## OH-terminated amorphous SiO2 (4.1 OH nm⁻²), reaction [C6H5O3P]H* + MoO2Cl2 → [C6H5O3P]MoO2Cl* + HCl at a full inhibitor layer of phenylphosphonic acid (bound by PhPO3H2 + OH* → PC6H6O3* + H2O; 3.4 per nm²), less one molecule per cell,, 1.45 nm² surface unit cell, gas-phase pressure of 10 Pa
transition-state theory on optB88-vdW//r2SCAN+rVV10 results
remark: not checked against measurements; a chelated product may be lower; one patch of a glass that a learned potential made; the slab has a lower form; with estimated vibrations
log10 of the reverse rate constant in s⁻¹ (400 °C): 11.4

## clean (100)-oriented TiN surface, reaction MoO2Cl2 → MoO2Cl* + Cl* at a full inhibitor layer of pyridine (bound by pyridine → C5H4N* + ½ H2; 4.5 per nm²), 1.78 nm² surface unit cell, gas-phase pressure of 10 Pa
transition-state theory on rev-vdW-DF2//r2SCAN+rVV10 results
remark: not checked against measurements; from a constrained structure, not a true saddle; the top may be a constrained point on the way into the layer; with estimated vibrations
log10 of the reverse rate constant in s⁻¹ (400 °C): 4.3

## amorphous Al2O3 with 7.2 OH per nm², reaction MoCl5 → MoCl4* + Cl* at a full inhibitor layer of (dimethylamino)dimethyl(3,3,3-trifluoropropyl)silane (bound by SiMe2(C2H4CF3)(NMe2) + H* → SiC5H10F3* + C2H7N; 1.8 per nm²), 1.11 nm² cell, gas at 10 Pa
transition-state theory on HSE06-D3(BJ)//r2SCAN+rVV10 results
remark: not checked against measurements; a product has no bond to the surface, and might desorb; a surface atom is drawn up, over an unknown barrier; an unconfirmed saddle; one patch of a glass that a learned potential made; other bonds change too; the slab has a lower form; with estimated vibrations
log10 of the reverse rate constant in s⁻¹ (400 °C): -1.4

## clean molybdenum (110) surface, reaction MoCl5 → MoCl4* + Cl* at a full inhibitor layer of pinacolborane (bound by HBpin → BC6H12O2* + ½ H2; 2.6 per nm²), 1.54 nm² surface unit cell, gas-phase pressure of 10 Pa
transition-state theory on r2SCAN+rVV10 results
remark: not checked against measurements; each molecule is taken to wait as the bound ion; from a constrained structure, not a true saddle; other bonds change too; the top may be a constrained point on the way into the layer; with estimated vibrations
log10 of the reverse rate constant in s⁻¹ (400 °C): -12.8

## clean ruthenium (0001) surface, reaction TiI4 → TiI3* + I* at a full inhibitor layer of aniline (bound by aniline → C6H6N* + ½ H2; 1.9 per nm²), 1.57 nm² surface unit cell, gas-phase pressure of 10 Pa
transition-state theory on rev-vdW-DF2//r2SCAN+rVV10 results
remark: not checked against measurements; from a constrained structure, not a true saddle; other bonds change too; the inhibitors move aside, over an unknown barrier; with estimated vibrations
log10 of the reverse rate constant in s⁻¹ (400 °C): 12.2
log10 of the reaction probability per collision (400 °C): 0.0

## clean copper (111) surface, reaction Ru(dmpd)2 → C14H21Ru* + H* (by C-H scission; Ru(dmpd)2 = bis(2,4-dimethylpentadienyl)ruthenium) at a full inhibitor layer of aniline (bound by aniline → C6H6N* + ½ H2; 5.4 per nm²), less one molecule per cell,, 1.48 nm² surface unit cell, gas-phase pressure of 10 Pa
transition-state theory on r2SCAN+rVV10 results
remark: not checked against measurements; a product has no bond to the surface, and might desorb; with estimated vibrations
log10 of the reverse rate constant in s⁻¹ (250 °C): -5.5

## bare WC(0001), W-terminated, reaction Hf(NMe2)4 → C8H23HfN4* + H* (by C-H scission; Hf(NMe2)4 = tetrakis(dimethylamido)hafnium) at a full inhibitor layer of aniline (bound by aniline → C6H6N* + ½ H2; 3.4 per nm²), less one molecule per cell,, 0.88 nm² surface unit cell, gas-phase pressure of 10 Pa
transition-state theory on rev-vdW-DF2//r2SCAN+rVV10 results
remark: not checked against measurements; the layer has a lower form; with estimated vibrations
log10 of the reverse rate constant in s⁻¹ (250 °C): 8.9
log10 of the reaction probability per collision (250 °C): -4.3

## bare Pt(111), reaction HfCl4 → HfCl3* + Cl* at a full inhibitor layer of butanethiol (bound by BuSH → C4H9S* + ½ H2; 5.4 per nm²), less one molecule per cell,, 1.67 nm² cell, gas at 10 Pa
transition-state theory on optB88-vdW//r2SCAN+rVV10 results
remark: not checked against measurements; from a constrained structure, not a true saddle; the inhibitors move aside, over an unknown barrier; the top may be a constrained point on the way into the layer; with estimated vibrations
log10 of the reverse rate constant in s⁻¹ (250 °C): 12.3

## amorphous MoO3 with 4.1 OH per nm² (a model of molybdenum's native oxide), reaction O-H* + Ru(tmm)(CO)3 → O-Ru(CO)3(tmm·H)* (Ru(tmm)(CO)3 = tricarbonyl(trimethylenemethane)ruthenium) at a full inhibitor layer of aniline (bound by aniline + OH* → C6H6N* + H2O; 2.7 per nm²), less one molecule per cell,, 1.46 nm² cell, gas at 10 Pa
transition-state theory on optB88-vdW//r2SCAN+rVV10 results
remark: not checked against measurements; a structure isn't fully relaxed; from a constrained structure, not a true saddle; one patch of a glass that a learned potential made; with estimated vibrations
log10 of the reverse rate constant in s⁻¹ (250 °C): 7.7

## β-Si3N4(0001) with 6.0 OH and 6.0 NH per nm², carrying the product of O-H* + RuCpEt(CO)2 → O-Ru(C5H5)(CO)2* + C2H6, reaction Ru(C5H5)(CO)2* + H2 → RuH(C5H5)(CO)2* + H* (with that H on an atom that held the fragment), 1.50 nm² cell, gas at 10 Pa
transition-state theory on HSE06-D3(BJ)//r2SCAN+rVV10 results
remark: not checked against measurements; a product has no bond to the surface, and might desorb; other bonds change too; the slab has a lower form
log10 of the reverse rate constant in s⁻¹ (250 °C): -6.6

## Si(100)-(2×1) with one Si–NH2 and one Si–H per dimer and all Si–NH2 sites along the same edge of the row, reaction Si-H* + Ru(EtCp)2 → Si-Ru(EtCp)* + EtCpH (Ru(EtCp)2 = bis(ethylcyclopentadienyl)ruthenium) at a full inhibitor layer of butanethiol (bound by BuSH + NH2* → C4H9S* + NH3; 3.4 per nm²), less one molecule per cell,, 1.18 nm² surface unit cell, gas-phase pressure of 10 Pa
transition-state theory on rev-vdW-DF2//r2SCAN+rVV10 results
remark: not checked against measurements; a spectator ligand has slipped on or left its metal; an unconfirmed saddle; with estimated vibrations
log10 of the reverse rate constant in s⁻¹ (250 °C): 2.5
log10 of the reaction probability per collision (250 °C): -20.9

## native oxide of tungsten, modeled as amorphous WO3 with 4.1 OH per nm², reaction O-H* + MoO2Cl2 → O-MoO2Cl* + HCl at a full inhibitor layer of trimethoxy(propyl)silane (bound by Si(nPr)(OMe)3 + H* → SiC5H13O2* + CH4O; 2.0 per nm²), 1.46 nm² surface unit cell, gas-phase pressure of 10 Pa
transition-state theory on rev-vdW-DF2//r2SCAN+rVV10 results
remark: not checked against measurements; a product has no bond to the surface, and might desorb; a surface atom is drawn up, over an unknown barrier; from a constrained structure, not a true saddle; one patch of a glass that a learned potential made; with estimated vibrations
log10 of the reverse rate constant in s⁻¹ (400 °C): 9.7